Computed values

Within r2SCAN, the (101) surface of orthorhombic CoPd5Si2 (Pmc2_1, No. 26) is found to have a surface energy per unit area of 1.56 J m⁻².
The (10-1) surface of monoclinic Cu2V6O15 (C2/m, No. 12) was studied in r2SCAN (remark: perhaps lowered by a distortion), where its surface energy per unit area equals 0.66 J m⁻².
The (110) surface of monoclinic Fe2TaAl (Cm, No. 8) was studied in r2SCAN, where its surface energy per unit area equals 2.48 J m⁻².
Within r2SCAN, the (100) surface of monoclinic LuMoO4F (P2_1/c, No. 14) is found to have a surface energy per unit area of 0.58 J m⁻².
The (113) surface of Ti4Cr2InGe (P-4m2) was studied in r2SCAN, where its surface energy per unit area equals 1.84 J m⁻².
Within PBEsol, the (001) surface of tetragonal V5B2As (I4/mcm, No. 140) is found to have a surface energy per unit area of 2.59 J m⁻².
The (110) surface of β-MnO2 (P42/mnm) was studied in r2SCAN+U, where its surface energy per unit area equals 1.23 J m⁻².
The (001) surface of orthorhombic HfPtCu (Pnma, No. 62) was studied in r2SCAN, where its surface energy per unit area equals 2.19 J m⁻².
Within r2SCAN, the (100) surface of orthorhombic Sm6Fe2Ga (Immm, No. 71) is found to have a surface energy per unit area of 0.98 J m⁻².
The (321) surface of cubic Ti4Fe3Cu (Im-3m, No. 229) was studied in r2SCAN, where its surface energy per unit area equals 2.31 J m⁻².
Within r2SCAN, the (20-21) surface of hexagonal CoTe (cobalt(II) telluride) (P6_3/mmc, No. 194) is found to have a surface energy per unit area of 0.56 J m⁻².
The (110) surface of cubic NiPd2Zn (Fm-3m, No. 225) was studied in r2SCAN, where its surface energy per unit area equals 1.55 J m⁻².
The (010) surface of monoclinic dinitrogen tetroxide (P2_1/c, No. 14) was studied in r2SCAN+rVV10, where its surface energy per unit area equals 0.16 J m⁻².
The (111) surface of cubic HfFeNi4 (F-43m, No. 216) was studied in r2SCAN, where its surface energy per unit area equals 2.28 J m⁻².
Within r2SCAN+rVV10, the (110) surface of tetragonal BaSn2As2 (P4_2mc, No. 105) (remark: may be polar) is found to have a surface energy per unit area of 0.62 J m⁻².
Within r2SCAN, the (110) surface of KSrTiRuO6 (Pmmm) (remark: may be polar) is found to have a surface energy per unit area of 1.06 J m⁻².
The (11-26) surface of Al6MoO12 (R-3) was studied in r2SCAN, where its surface energy per unit area equals 1.62 J m⁻².
The (22-41) surface of Zr3O (P6/mmm) was studied in PBEsol, where its surface energy per unit area equals 1.86 J m⁻².
Within r2SCAN, the (20-21) surface of hexagonal YFe3Co2 (P6/mmm, No. 191) is found to have a surface energy per unit area of 2.10 J m⁻².
The (110) surface of cubic Fe2VGa (Fm-3m, No. 225) was studied in r2SCAN, where its surface energy per unit area equals 2.19 J m⁻².
The (100) surface of orthorhombic BaCaNi3Ge2 (Pmma, No. 51) (spin-paired calculation) was studied in r2SCAN, where its surface energy per unit area equals 1.05 J m⁻².
Within r2SCAN+rVV10, the (211) surface of cubic Sr4Bi6O19 (I23, No. 197) (remark: may be polar) is found to have a surface energy per unit area of 1.01 J m⁻².
The (100) surface of orthorhombic Ti4Cr2Ge5 (Ibam, No. 72) was studied in r2SCAN, where its surface energy per unit area equals 1.54 J m⁻².
Within r2SCAN, the (11-23) surface of ScZn2 (P63/mmc) is found to have a surface energy per unit area of 1.50 J m⁻².
Within r2SCAN, the (111) surface of orthorhombic dimanganese boride is found to have a surface energy per unit area of 2.70 J m⁻².
Within r2SCAN, the (105) surface of tetragonal MgBe8C3N2 (I-4m2, No. 119) (remark: may be polar) is found to have a surface energy per unit area of 1.48 J m⁻².
The (10-14) surface of rhombohedral Zn2Co3IrS8 (R-3m, No. 166) (spin-paired calculation) was studied in r2SCAN (remark: may be polar), where its surface energy per unit area equals 1.13 J m⁻².
Within r2SCAN+rVV10, the (10-14) surface of Ge6As2Te9 (R3m) is found to have a surface energy per unit area of 0.25 J m⁻².
The (101) surface of orthorhombic Cs3CaInSn3 (Pnma, No. 62) was studied in r2SCAN (remark: perhaps lowered by a distortion), where its surface energy per unit area equals 0.16 J m⁻².
The (001) surface of KSrRhNbO6 (Fddd) was studied in PBEsol, where its surface energy per unit area equals 0.99 J m⁻².
The (110) surface of cubic NaSbF6 (sodium hexafluoroantimonate) (Fm-3m, No. 225) was studied in r2SCAN, where its surface energy per unit area equals 0.21 J m⁻².
The (211) surface of V3MnCo4 (Im-3m) was studied in r2SCAN+rVV10, where its surface energy per unit area equals 3.27 J m⁻².